Q: What does r²SCAN give for Sr2Fe2OS2Cl2 [I4/mmm] (+2% uniaxial strain along [001], other dimensions held)?
A: The density of states within about 0.2 eV of the Fermi level is 0.316 states/eV per atom, the spin polarisation near the Fermi level is -99.97 %, the largest spin moment on one atom is 3.507 μB, the energy relative to the unstrained cell is 2.236 meV/atom and the uniaxial stress, positive in tension is 1.815 GPa.

Q: What does PET-OMAD-S (machine-learned potential) give for orthorhombic BaAgZn2Ga [Imm2] (at 3 GPa) (remark: without LO-TO splitting)?
A: The highest zone-center phonon is 192 cm⁻¹.

Task: estimate the mBJ result for AuCu2VSe4 [P-42m].
Answer: computed smallest direct gap 1.157 eV

Q: What does PET-MAD-S 1.6 (machine-learned potential) give for BaScAgTe2Se [Cmcm]?
A: The volume is 28.9 Å³ per atom.